the gas-phase dissociative ionization e⁻ + Cu(acac)2 → Cu(acac) + acac⁺ (rearranged) + 2 e⁻, acac: acetylacetonato; ωB97M-V//ωB97X-D3(BJ) (remark: not checked against measurements); thermochemical threshold at 0 K 11.31 eV
AlAu (space group P2_1/m), carbon displaced off-center from the gold lattice site, 2e Au site with nearest neighbour Al at 2.61 Å (β = 92°); PBEsol + defect scattering theory (remark: not checked against measurements; a host atom left its site as it relaxed; may depend on the cell's size); direction-averaged residual resistivity per atomic percent in the dilute limit 28.0 μΩ cm per at.%
nitrogen-deficient layered hexagonal GaN (no buckling allowed) with Mg at a cation fraction of 6.25% compensated by vacancies at 2.08% of the nitrogen positions, 0 GPa, Ga45Mg3N47 quasirandom supercell, single configuration; r2SCAN (remark: not checked against measurements); relative energy (wurtzite phase = 0) 427.6 meV per formula unit
AlN, Fe interstitial defect (Fe_i), direction-averaged, q = +2, n_def = 1e20 cm⁻³, carrier-phonon scattering not included; HSE06 (partly with r²SCAN force constants) + T-matrix and Boltzmann transport (remark: the same calculation in r2SCAN missed its lab check on dopants that give free carriers; the defect's scattering is probably a little low); loss of lattice thermal conductivity (LTC) at room temperature 50 %; added lattice thermal resistivity Δ(1/κL) at room temperature 3.0 m K/kW
amorphous SiO2 with 4.1 OH per nm², Si atom (bonded to 2 Cl, and to O of the surface) of intact adsorbed SiCl2, coverage 0.69 per nm²; r²SCAN ΔSCF on r²SCAN+rVV10 geometries (remark: its lab check passed, but had no case like this; one small patch, and a learned potential made the glass; the surface is metastable, as it has a lower form; at best metastable, as a reacted form is lower); EB(Si 2p3/2) (adsorbate-free surface E_vac = 0, calibrated to one experimental line) 107.84 eV; binding energy offset of the silicon 2p3/2 photoemission peak from the substrate's own peak -1.02 eV; Si 2p3/2 XPS shift due to initial-state effects, measured from the substrate's own peak -0.89 eV; Si 2p3/2 core-level shift from the substrate line (final-state part only) -0.13 eV
single gas-phase pair of neutral Mg and Fe atoms, energies in the center-of-mass system, classical scattering by the repulsive branch of the lowest state identified; scalar-relativistic ωB97M-V (remark: not checked against measurements); diffusion cross section at 100 eV 2.86 Å²; diffusion cross section at 300 eV 1.63 Å²; diffusion cross section at 1000 eV 0.751 Å²; diffusion cross section at 3000 eV 0.345 Å²
H at an interstitial site in amorphous Ga-Zn oxide (Ga:Zn = 5:1 at. ratio), charge +1 (hydroxyl), O–Ga bond lengths 1.91 and 1.91 Å, H to next O 2.05 Å; r2SCAN (remark: a learned potential made the glass; this method's wavenumbers just missed their lab check); calculated harmonic O-H stretch frequency 3616 cm-1; r(O–H) 0.971 angstrom; Bader charge of H 0.59 e
clean Mo(110) compared with amorphous SiO2 with an OH density of 4.1 nm⁻², initial uptake of (1-ethyl-1,4-cyclohexadiene)(ethylbenzene)ruthenium with no inhibitor, precursor pressure of 10 Pa; transition-state theory on rev-vdW-DF2//r²SCAN+rVV10 (no better than guessing on published processes) (remark: this method missed its lab check on sticking probabilities; first steps on ideal surfaces, not a film's selectivity; one patch of a glass that a learned potential made; the limits are for a further step that takes 1 s or no time; the reference surface relaxed to a lower form; the slab has a lower form; this approach missed its lab check on selectivity; uptake on Mo(110) may be too high; uptake on SiO2 is rough); lower bound on log10 of the ratio of uptake rates, Mo(110) to SiO2, at 150 °C 0.5; lower bound on log10 of the ratio of uptake rates, Mo(110) to SiO2, at 250 °C 1.4; lower bound on log10 of the ratio of uptake rates, Mo(110) to SiO2, at 350 °C 2.1; maximum log10 ratio of uptake rates, Mo(110) over SiO2, at 150 °C (upper bound) 6.6; maximum log10 ratio of uptake rates, Mo(110) over SiO2, at 250 °C (upper bound) 9.2; maximum log10 ratio of uptake rates, Mo(110) over SiO2, at 350 °C (upper bound) 9.3